Formula; Space group; Case; Theory; Remark; Result
Fe4SiGe3; Im-3m; -; DFT-r2SCAN; -; "vt (polycrystal) 2.772 km/s; elastic-constant Debye temperature TD 414.4 K"
Ga6AlP6As; R3m; neutral P-on-Ga antisite (site 5 of 6), 42-atom cell, from the pure elements; DFT (LDA); doubtful: it includes the strain energy of another functional's geometry; formation enthalpy 2.68 eV